Simulation summary

## GaN (gallium(III) nitride), scandium substituting for gallium next to boron substituting for gallium, charge +1, spin 1/2, about Cs symmetry, nucleus: N with 3 Ga at 1.94 to 1.96 Å, with the most spin
DD-PBE0 on HSE06 geometries results
¹⁴N isotropic hyperfine coupling constant: 29.1 MHz
axial part b of the ¹⁴N hyperfine interaction (A∥ = a_iso + 2b): 36.9 MHz
¹⁴N nuclear quadrupole coupling constant: 4.26 MHz
site spin magnetisation (Voronoi-cell integration): 0.806 electrons

## adsorbed-state dissociation Ru(CH₂C(CH)CH₂)* → Ru* + CH₂C(CH)CH₂* on RuAl(110) terminated by both Al and Ru
optB88-vdW//rev-vdW-DF2 results
remark: this method puts whole depositions too far uphill
surface reaction energy ΔE, each adsorbate in its own cell: 0.56 eV

## non-crystalline In-Zn oxide of metal composition In:Zn = 1:3, O atom (bonded to 5 Zn; to 4 Zn without the defect; 3.18 Å from the defect) at interstitial H (charge -1; as H on metal; nearest metals Zn at 1.6 Å, In at 1.9 Å, Zn at 2.7 Å, Zn at 3.0 Å and Zn at 3.1 Å)
HSE06 on r2SCAN geometries results
remark: such values missed their lab check; a learned potential made the glass; usually not the lowest form at this charge
¹⁷O quadrupolar coupling constant C_Q: -2.59 MHz

## non-crystalline In-Ga oxide of metal composition In:Ga = 3:1, 14 O atoms (those within 4 Å of the defect) at an O vacancy holding one H (charge +1; as H on metal; the missing O was bonded to 3 In and 1 Ga; nearest metals In at 2.1 Å, Ga at 2.2 Å, In at 2.2 Å, In at 2.5 Å and In at 3.4 Å)
r2SCAN results
remark: not checked against measurements; a learned potential made the glass; without the cell's charged background, about 0.2 eV higher per unit of positive charge
average O 1s XPS binding-energy shift (initial-state approximation, referenced to the same atoms without the defect): 0.20 eV

## gaseous GeMe3(OCH2CF3), name: trimethyl(2,2,2-trifluoroethoxy)germane
G0W0@ωB97X-D3(BJ)//ωB97X-D3(BJ) results
remark: not checked against measurements
binding energy of occupied level 22, counted from the highest, with levels of like energy grouped: 38.1 eV
binding energy of occupied level 23, counted from the highest, with levels of like energy grouped: 40.7 eV

## Al(CH₃)₃* decomposition into Al(CH₃)₂* and CH₃* on the Ru(101̄5) surface carrying 1.8 acac groups per nm², 1.69 nm² cell, acac: acetylacetonate
rev-vdW-DF2 results
remark: this method missed its lab check on clean surfaces' barriers
activation energy (E_a) relative to the adsorbed reactant state: 0.03 eV
energy of the activated complex relative to the reactant in the gas phase: -2.66 eV

## amorphous In-Ga-Zn oxide (In:Ga:Zn = 1:4:1), O atom (bonded to 1 In and 2 Ga; 3.30 Å from the defect) at interstitial H (charge -1; as H on metal; nearest metals Zn at 1.7 Å, Zn at 1.7 Å, Ga at 2.6 Å, Ga at 3.1 Å and In at 3.3 Å)
r2SCAN results
remark: such values missed their lab check; a learned potential made the glass; usually not the lowest form at this charge
¹⁷O quadrupolar coupling constant C_Q: 5.88 MHz
quadrupolar asymmetry parameter η_Q: 0.02

## the reaction SiIOCH3* → CH3O* + SiI* on Si-terminated HfSi(210) (axes b < c < a)
r2SCAN+rVV10//rev-vdW-DF2 results
remark: not checked against measurements
surface reaction energy ΔE, each adsorbate in its own cell: 0.12 eV

## OH-terminated anatase TiO₂(001) with 4.7 terminal OH groups per nm², reaction O-H* + Ti(OiPr)4 → O-Ti(OiPr)3* + iPrOH (first ligand exchange), 1.28 nm² surface cell
HSE06-D3(BJ)//r2SCAN+rVV10 results
remark: r2SCAN+rVV10 missed its lab check on barriers; a barrierless path may exist; a lower path may exist; the path ends above the lowest product, and the step's own rise may be far lower
max(E_j − E_i) over all states i and later states j of the reaction path, including the desorbed state: 0.89 eV

## α-aluminium oxide, magnesium substituting for aluminum next to magnesium substituting for aluminum, +1 charge state, S = 3/2, symmetry close to C1
PBEsol on HSE06 geometries results
remark: the ground state is unsure
integrated spin density summed over all Al sites: -0.01 electrons
integrated spin density summed over all Mg sites: 0.01 electrons
integrated spin density summed over all O sites: 3.00 electrons

## m-hafnium dioxide, sulfur substituting for oxygen next to calcium substituting for hafnium, charge +2, on the O site with 3 Hf at 2.04 to 2.14 Å, atom: S with 2 O at 1.65 to 1.67 Å, 4 Hf at 2.46 to 3.24 Å and 1 Ca at 2.82 Å, part of the defect
r2SCAN results
ground-state q_Bader(S): 1.04 e

## non-crystalline In-Zn oxide of metal composition In:Zn = 1:5, O atom (neighbours Zn at 2.02 Å (which has 4 O), Zn at 2.03 Å (4 O), In at 2.10 Å (5 O), In at 2.23 Å (5 O)), sample 4, generated by quenching, no defect introduced, smeared by 1 eV, energy axis anchored to the peak position measured for ZnO
LAK with a full core hole on r2SCAN geometries results
remark: not checked against measurements; a learned potential made the glass
σ_peak (O K-edge absorption, 1st of 4 peaks): 0.96 Mb
cross section at the 2nd of 4 maxima in the O K-edge NEXAFS: 0.73 Mb
σ_peak (O K-edge XAS, peak 3 of 4): 0.48 Mb
O K-edge absorption cross section at the 4th of 4 peaks: 0.40 Mb